Calculated properties

Cu substituting for Ir at the Σ5 (310)[001] symmetric tilt grain boundary in IrAl with the CsCl structure, one solute atom per 0.85 nm² / RPBE (remark: not checked against measurements) / minimum segregation energy over all sites, relative to a substitutional site in bulk IrAl (negative if bound): -0.45 eV